First-principles data

crystal	symmetry	case	theory	density of states N(E) averaged over approximately EF ± 0.4 eV [states/eV per atom]
IrCuAl2	Cmme	neutral Al-on-Cu antisite, 32-atom cell	HSE06	0.170
IrRuO4	Cmmm, orthorhombic	F at the O position (next to 2 Ir and 1 Ru), sublattice concentration 1/16	mBEEF	0.456